At the r²SCAN+rVV10//rev-vdW-DF2 level, CCHCHCC* → CCHCHC* + C* on Rh(211) (remark: the same calculation in rev-vdW-DF2 missed its lab check; the slab's lower magnetic state isn't used) shows an activation energy (E_a) relative to the adsorbed reactant state of 1.33 eV.
At the r²SCAN-D4//ωB97X-D3(BJ) level, gaseous AlMe(Me-amd) (name: (N,N'-dimethylacetamidinato)(methyl)aluminium) (remark: not checked against measurements) shows a vertical IP of 6.09 eV, an ionization energy (adiabatic) of 5.06 eV, an electron affinity (vertical) of -0.04 eV, an EA (adiabatic) of 0.26 eV and an anion VDE of 0.63 eV.
According to r²SCAN+rVV10, the etch step *NH2 + *NH → *N + NH3(g) (NH3 forming from NH2 and a neighbouring NH; once the site has reacted with 3 HCl) on (10-10) face of GaN with no preadsorbed species (0.99 nm² cell) has a N-H distance at the transition state (a bond that the reaction forms) of 1.32 Å, a scissile N–H bond length in the transition structure of 1.43 Å, a N-Ga distance at the transition state (a bond that the reaction breaks, shorter of two) of 2.00 Å, a N-Ga distance at the transition state (a bond that the reaction breaks, longer of two) of 2.72 Å and a lower limit on the imaginary-mode frequency ν_i at the saddle point of 1573 cm⁻¹.
At the optB88-vdW//rev-vdW-DF2 level, the reaction SiH2SiH2* → 2 SiH2* on Ni-terminated δ-Ni2Si(100) (axes b < a < c) (remark: the same calculation in rev-vdW-DF2 missed its lab check) shows an activation energy (E_a) relative to the adsorbed reactant state of 0.58 eV.
At the a collision-limit estimate on CCSD(T)//PBE0-D3(BJ) level, the gas-phase reaction AlCl(OiPr)2 → AlCl(OiPr) + OiPr (remark: not checked against measurements) shows an upper-limit estimate of log10(k_∞ / s⁻¹) at T = 200 °C of -33.6, an upper-limit estimate of log10(k_∞ / s⁻¹) at T = 300 °C of -24.2 and an upper-limit estimate of log10(k_∞ / s⁻¹) at T = 400 °C of -17.6.
According to scalar-relativistic r²SCAN, the calcium–bromine neutral-atom pair in isolation (lowest electronic state found) has an excitation energy from the lowest to the next electron configuration found at 0.45 Å of 0.36 eV, an excitation energy from the lowest to the next electron configuration found at 0.5 Å of 0.81 eV, an excitation energy from the lowest to the next electron configuration found at 0.6 Å of 0.30 eV, an excitation energy from the lowest to the next electron configuration found at 0.9 Å of 0.30 eV, an excitation energy from the lowest to the next electron configuration found at 1 Å of 0.86 eV and an excitation energy from the lowest to the next electron configuration found at 1.1 Å of 0.60 eV.
At the B3LYP-D4/C-PCM with 12 explicit outer waters level, [Ru(C3H4N2)(OH)(H2O)4]2+ in water (octahedral, doublet, ligand bound by 1 ring N, protonated at ring N; ligand, in any protonation state: imidazole) shows a mean length of the bonds between Ru and the ligand's endocyclic N of 2.043 Å, a mean Ru–OH bond distance of 1.967 Å, an average ruthenium–water bond length of 2.083 Å, a number of hydrogen bonds donated to outer-sphere water molecules of 8 and a H-bond count with outer waters (solute as acceptor) of 2.
At the r2SCAN level, an O atom (bonded to 1 In and 3 Zn; 3.67 Å from the defect) at an O vacancy (charge +2; the missing O was bonded to 3 In and 2 Zn; nearest metals Zn at 2.2 Å, In at 2.4 Å, In at 2.4 Å, Zn at 2.4 Å and In at 2.6 Å) in amorphous In-Zn oxide (In:Zn = 1:2) (remark: not checked against measurements; a learned potential made the glass; without the cell's charged background, about 0.2 eV higher per unit of positive charge; with the core hole its sign may differ) shows an initial-state oxygen 1s core-electron binding energy minus its mean value in the film without defects of -0.06 eV and an O 1s binding energy shift without final-state effects, relative to the same atom in the absence of the defect of 0.10 eV.